Calculated properties

compound, symmetry, theory, remark, result
AlCo₄Fe₃, No. 123, DFT-r2SCAN, -, largest atom-resolved magnetic moment 3.07 μ_B; net magnetization 1.90 T; abs((N_↑ − N_↓)/(N_↑ + N_↓)) at EF 74 %; energy by which FM order is favored over the best competing order 250 meV per magnetic atom
Cd₃Mg₈S₁₂Sr, No. 1, r²SCANh, -, computed Eg (direct) 3.74 eV; computed electronic band gap Eg with SOC included 3.73 eV; calculated density 2.88 g/cc; decomposition energy (negative if stable) 64 meV/atom
PrRh2Pb, Pmma, DFT-r2SCAN, -, calculated density 10.51 g/cc; decomposition energy (negative if stable) -14 meV/atom; DOS at the Fermi level 0.61 per eV per atom
LiMg32Pt16Sn15, Fmm2, DFT-r2SCAN, -, average volume per atom 19.4 A^3/atom
B₂Li₄MnO₆, No. 58, DFT-HSE06, -, net magnetic moment μ 0.00 Bohr magnetons per atom
Fe₈Ir, No. 139, DFT-r2SCAN, 37% if the elements aren't told apart, area fraction of the dominant facet family in the Wulff shape 23 %
S₅Sc₄Se, No. 8, DFT-r2SCAN, -, formation enthalpy -2.09 eV per atom
AlCaLa₃S₇, No. 173, DFT-r2SCAN, -, electron band mass 2.48 m_e